Calculated properties

At the DFT (PBEsol) level, the point defect Ga(Al) (next to 3 Mg and 6 Y) in trigonal AlMgY (space group P31m, trigonal) (substituted fraction x = 1/9) shows a substitution energy of -0.62 eV.